First-principles data

Zr5As2Te4 (R-3m) was studied in derived from Eliashberg theory (on r2SCAN's linear response, with PBEsol's spin-orbit correction), where its thermodynamic critical field at 0 K equals 1 mT.